{"compound": "cubic Na₂Cd₂O₃", "space_group": "F4̄3m, #216", "method": "r2SCAN+U", "density ρ [g/cm^3]": 4.95}
{"compound": "Na2PdSe2", "space_group": "Cmc21", "method": "r2SCAN+rVV10", "density ρ [g/cm^3]": 4.68, "energy relative to competing phases [meV atom⁻¹]": -31, "energy of cohesion [eV atom⁻¹]": 3.36}
{"compound": "cubic MoTc", "space_group": "Pm3̄m, #221", "method": "r2SCAN", "density ρ [g/cm^3]": 10.73, "energy relative to competing phases [meV atom⁻¹]": 69, "energy of cohesion [eV atom⁻¹]": 5.88, "DOS at E_F [per eV per atom]": 1.12}
{"compound": "UFeNiSi2", "space_group": "P4/nmm", "method": "r2SCAN", "density ρ [g/cm^3]": 9.23, "energy of cohesion [eV atom⁻¹]": 5.38, "DOS at E_F [per eV per atom]": 0.653}
{"compound": "K2NaRhF6", "space_group": "Fm-3m", "method": "r2SCAN", "density ρ [g/cm^3]": 3.66, "energy relative to competing phases [meV atom⁻¹]": -43, "energy of cohesion [eV atom⁻¹]": 4.00, "lab value": "density 3.57 g/cm³ (elpasolite, powder)"}
{"compound": "KAsF6", "space_group": "R-3", "method": "r2SCAN", "density ρ [g/cm^3]": 3.43, "energy relative to competing phases [meV atom⁻¹]": -243, "energy of cohesion [eV atom⁻¹]": 3.77}
{"compound": "orthorhombic PbHfO₃", "space_group": "Ima2, #46", "method": "PBE", "density ρ [g/cm^3]": 9.91, "energy relative to competing phases [meV atom⁻¹]": 10, "energy of cohesion [eV atom⁻¹]": 6.25}
{"compound": "RbVCl3", "space_group": "P63/mmc", "method": "r2SCAN+rVV10", "density ρ [g/cm^3]": 3.25, "energy relative to competing phases [meV atom⁻¹]": -46, "energy of cohesion [eV atom⁻¹]": 3.99}
{"compound": "orthorhombic Nb₂B₂H", "space_group": "Pmmn, #59", "system": "non-spin-polarized", "method": "r2SCAN", "density ρ [g/cm^3]": 7.10, "energy of cohesion [eV atom⁻¹]": 6.15, "DOS at E_F [per eV per atom]": 0.35}
{"compound": "cubic Mn₂Fe₃Co₈Si₃", "space_group": "Pm3̄m, #221", "method": "r2SCAN", "density ρ [g/cm^3]": 7.80, "energy relative to competing phases [meV atom⁻¹]": 28, "energy of cohesion [eV atom⁻¹]": 4.90, "DOS at E_F [per eV per atom]": 0.20}
{"compound": "orthorhombic LuZrSn", "space_group": "Pnma, #62", "method": "r2SCAN", "density ρ [g/cm^3]": 8.43, "energy relative to competing phases [meV atom⁻¹]": 77, "energy of cohesion [eV atom⁻¹]": 4.97, "DOS at E_F [per eV per atom]": 0.63}
{"compound": "monoclinic ThTe₃", "space_group": "P2₁/m, #11", "method": "r2SCAN+rVV10", "density ρ [g/cm^3]": 7.15, "energy relative to competing phases [meV atom⁻¹]": -24, "energy of cohesion [eV atom⁻¹]": 4.63, "lab value": "density 7.44 g/cm³ (ZrSe3 type, monoclinic, X-ray density, X-ray diffraction)"}
{"compound": "monoclinic Te₁₈Cl₂", "space_group": "C2, #5", "method": "r2SCAN+D4", "density ρ [g/cm^3]": 5.71}
{"compound": "half-Heusler HfPtPb", "space_group": "F4̄3m, #216", "method": "r2SCAN", "density ρ [g/cm^3]": 14.48, "energy of cohesion [eV atom⁻¹]": 5.74}
{"compound": "Co(OH)2", "space_group": "P212121", "method": "r2SCAN", "density ρ [g/cm^3]": 3.00, "energy relative to competing phases [meV atom⁻¹]": 61, "energy of cohesion [eV atom⁻¹]": 4.06, "lab value": "Co(OH)2 (β, C6 type, P-3m1): density 3.81 g/cm³"}
{"compound": "orthorhombic BaMnF₄", "space_group": "Cmc2₁, #36", "method": "PBE", "density ρ [g/cm^3]": 4.49, "energy relative to competing phases [meV atom⁻¹]": 0, "energy of cohesion [eV atom⁻¹]": 4.85, "lab value": "density 4.72 g/cm³ (orthorhombic, direct measurement)"}
{"compound": "hexagonal VPH₄Cl₃", "space_group": "P6₃mc, #186", "method": "r2SCAN", "density ρ [g/cm^3]": 2.14, "energy relative to competing phases [meV atom⁻¹]": -4, "energy of cohesion [eV atom⁻¹]": 3.14}
{"compound": "orthorhombic CsNaPt", "space_group": "Pnma, #62", "method": "PBE", "density ρ [g/cm^3]": 6.09, "energy relative to competing phases [meV atom⁻¹]": 160, "energy of cohesion [eV atom⁻¹]": 2.47}
{"compound": "orthorhombic AcNi₂Al₅", "space_group": "Immm, #71", "method": "r2SCAN", "density ρ [g/cm^3]": 5.64, "energy relative to competing phases [meV atom⁻¹]": -43, "energy of cohesion [eV atom⁻¹]": 4.45, "DOS at E_F [per eV per atom]": 0.30}
{"compound": "cubic AcRuO₃", "space_group": "Pm3̄m, #221", "method": "r2SCAN", "density ρ [g/cm^3]": 9.66, "energy relative to competing phases [meV atom⁻¹]": 124, "energy of cohesion [eV atom⁻¹]": 5.97, "DOS at E_F [per eV per atom]": 0.45}
{"compound": "rhombohedral LiMgNb₂B₆", "space_group": "R3m, #160", "system": "non-spin-polarized", "method": "r2SCAN", "density ρ [g/cm^3]": 4.47, "energy of cohesion [eV atom⁻¹]": 5.87, "DOS at E_F [per eV per atom]": 0.21}
{"compound": "MnSO4", "space_group": "I41/a", "method": "r2SCAN+U", "density ρ [g/cm^3]": 3.89, "energy relative to competing phases [meV atom⁻¹]": 86, "lab value": "MnSO4 (α, Cmcm): density 3.46 g/cm³ (X-ray density, from lattice constants)"}
{"compound": "monoclinic CaSb₂O₄", "space_group": "C2/m, #12", "method": "r2SCAN+rVV10", "density ρ [g/cm^3]": 5.04, "energy relative to competing phases [meV atom⁻¹]": 16, "energy of cohesion [eV atom⁻¹]": 4.81}
{"compound": "CaMnGe", "space_group": "P4/nmm", "method": "r2SCAN+rVV10", "density ρ [g/cm^3]": 4.40, "energy of cohesion [eV atom⁻¹]": 3.87}
{"compound": "rock-salt PbTe", "method": "r2SCAN+rVV10", "density ρ [g/cm^3]": 8.13, "energy relative to competing phases [meV atom⁻¹]": -282, "energy of cohesion [eV atom⁻¹]": 3.29, "lab value": "density 8.16 g/cm³ (altaite, 293 K), cohesive energy 465 kJ/mol (heats of formation)"}
{"compound": "tetragonal Cs₂SnI₂Cl₂", "space_group": "I4/mmm, #139", "method": "r2SCAN", "density ρ [g/cm^3]": 3.90, "energy relative to competing phases [meV atom⁻¹]": -14}
{"compound": "NiCr2Te4", "space_group": "C2/m", "method": "PBE", "density ρ [g/cm^3]": 7.03, "energy relative to competing phases [meV atom⁻¹]": 33, "energy of cohesion [eV atom⁻¹]": 3.40, "DOS at E_F [per eV per atom]": 0.62}
{"compound": "cubic K₃TlBr₄", "space_group": "Pm3̄m, #221", "method": "r2SCAN+rVV10", "density ρ [g/cm^3]": 3.78, "energy relative to competing phases [meV atom⁻¹]": 6, "energy of cohesion [eV atom⁻¹]": 3.10}
{"compound": "Sr2AuBi", "space_group": "Fm-3m", "method": "PBE", "density ρ [g/cm^3]": 7.50, "energy relative to competing phases [meV atom⁻¹]": -23, "energy of cohesion [eV atom⁻¹]": 3.06}
{"compound": "rhombohedral Y₂Pt₃Cu₁₄", "space_group": "R3̄m, #166", "method": "r2SCAN", "density ρ [g/cm^3]": 10.09, "energy relative to competing phases [meV atom⁻¹]": 77, "energy of cohesion [eV atom⁻¹]": 4.45, "DOS at E_F [per eV per atom]": 0.37}
{"compound": "hexagonal U₂NiSi₃", "space_group": "P6/mmm, #191", "method": "r2SCAN", "density ρ [g/cm^3]": 9.20, "energy relative to competing phases [meV atom⁻¹]": -17, "energy of cohesion [eV atom⁻¹]": 5.51, "DOS at E_F [per eV per atom]": 0.72}
{"compound": "MgV3O4", "space_group": "R-3m", "method": "r2SCAN+U", "density ρ [g/cm^3]": 5.08, "energy relative to competing phases [meV atom⁻¹]": 24}